PCl3 adsorbed on bare CoSi2(111), ending in a Si-Co-Si trilayer, coverage 0.91 per nm², intact by r2SCAN+rVV10 (remark: at best metastable, as a reacted form is lower in r2SCAN+rVV10) → energy cost of deforming the surface to its adsorbed geometry 0.42 eV, ΔE_def of the adsorbate 0.03 eV, interaction energy between the deformed adsorbate and the deformed surface -2.16 eV, nonlocal correlation contribution to the adsorption energy (dispersion) -0.43 eV, ΔZPVE upon adsorption 0.04 eV, largest harmonic wavenumber of the adsorbed species 505 1/cm
SiH3(NiPr2) adsorbed on a free sheet of graphene, coverage 0.77 per nm², intact by r2SCAN+rVV10 → energy cost of deforming the surface to its adsorbed geometry 0.00 eV, ΔE_def of the adsorbate 0.00 eV, interaction energy between the deformed adsorbate and the deformed surface -0.54 eV, nonlocal correlation contribution to the adsorption energy (dispersion) -0.38 eV
HexSH adsorbed on α-cristobalite SiO2(101) with 4.9 single silanols per nm², molecular adsorbate, areal density 0.61 nm⁻² by r2SCAN+rVV10 → energy cost of deforming the surface to its adsorbed geometry 0.07 eV, ΔE_def of the adsorbate 0.02 eV, interaction energy between the deformed adsorbate and the deformed surface -0.91 eV, nonlocal correlation contribution to the adsorption energy (dispersion) -0.39 eV
SiH3(NiPr2) adsorbed on a free monolayer of MoS2, coverage 0.72 per nm², intact by r2SCAN+rVV10 → energy cost of deforming the surface to its adsorbed geometry 0.00 eV, ΔE_def of the adsorbate 0.01 eV, interaction energy between the deformed adsorbate and the deformed surface -0.54 eV, nonlocal correlation contribution to the adsorption energy (dispersion) -0.43 eV
CF4 adsorbed on bare MgO(100), coverage 0.71 per nm², intact by r2SCAN+rVV10 → energy cost of deforming the surface to its adsorbed geometry 0.00 eV, ΔE_def of the adsorbate 0.00 eV, interaction energy between the deformed adsorbate and the deformed surface -0.28 eV, nonlocal correlation contribution to the adsorption energy (dispersion) -0.16 eV, ΔZPVE upon adsorption 0.01 eV, largest harmonic wavenumber of the adsorbed species 1247 1/cm
SiMe3F adsorbed on bare RuAl(110), molecular adsorbate, areal density 1.00 nm⁻² by r2SCAN+rVV10 (remark: at best metastable, as a reacted form is lower in r2SCAN+rVV10) → energy cost of deforming the surface to its adsorbed geometry 0.02 eV, ΔE_def of the adsorbate 0.03 eV, interaction energy between the deformed adsorbate and the deformed surface -0.69 eV, nonlocal correlation contribution to the adsorption energy (dispersion) -0.36 eV
B(NMe2)3 adsorbed on bare Cu(111), molecular adsorbate, areal density 1.14 nm⁻² by r2SCAN+rVV10 → energy cost of deforming the surface to its adsorbed geometry 0.01 eV, ΔE_def of the adsorbate 0.05 eV, interaction energy between the deformed adsorbate and the deformed surface -1.02 eV, nonlocal correlation contribution to the adsorption energy (dispersion) -0.69 eV
tricarbonyl(2,3-dimethylbutadiene)ruthenium adsorbed on bare Co(0001), coverage 0.68 per nm², intact by r2SCAN+rVV10 → energy cost of deforming the surface to its adsorbed geometry 0.30 eV, ΔE_def of the adsorbate 2.69 eV, interaction energy between the deformed adsorbate and the deformed surface -5.81 eV, nonlocal correlation contribution to the adsorption energy (dispersion) -1.05 eV